Formula; Space group; Theory; ε∞; Minimum optical phonon frequency at q = 0 [cm-1]; Maximum phonon frequency ω_max at Γ (with NAC) [cm-1]
SnTi₃O₈; P2; DFT (r2SCAN); 5.88; 136; 827